* rhombohedral LiIrBiAsO6 (R3, #146): r2SCAN (remark: doubtful) hole mass (harmonic mean over directions) 3.946 m_e
* tetragonal Pt2Cu (I4/mmm, #139): MS2 theoretical band gap 0.0 eV
* cubic Ni3In (Pm-3m, #221), +2.4% axial strain in the [001] direction: WC net moment 0.2 μB/atom
* trigonal TaHf4VC3 (P3m1, #156): LDA theoretical band gap 0.0 eV
* Ti4SiSn (C2/m), on the lattice of Ti4AlSn: r2SCAN mean distance to the nearest neighbour 2.790 Å, mean distance from the Si site to its 12 nearest neighbours 2.883 Å
* orthorhombic SiSSe (Ima2, #46): GW (G0W0 from HSE06) theoretical smallest direct gap 4.951 eV
* rhombohedral Pb3Zn2Se5 (R3m, #160): rVV10 energy of formation -0.5 eV/atom
* cubic ordered Si0.5Ge0.5 (I2_13, #199): r2SCAN volume 20 Å³/atom